Formula, Space group, Case, Method, Result
MoCr2C, No. 63, "(021) surface plane, no spin", r2SCAN meta-GGA, surface formation energy 3.14 J/m2
Al8TiGe7O28, No. 1, -, HSE06 hybrid DFT, magnetic moment 0.00 Bohr magnetons per atom
Sc3RhO6, No. 148, scandium-site iridium (IrSc), "the study of a defect (r2SCAN, against HSE06's band edges)", "defect formation energy E_f (EF at midgap, most favorable chemical potentials) 1.88 eV; formation energy of the defect on its preferred site (Fermi level at midgap, most favourable chemical potentials) 1.88 eV"
rock salt TaC, -, hydrogen dissolved at low concentration, r2SCAN meta-GGA, C-site substitutional solution enthalpy of H 0.37 eV; C-site substitutional solution enthalpy of H at solute saturation 0.61 eV; misfit volume of substitutional hydrogen on the carbon sublattice -2.1 Å³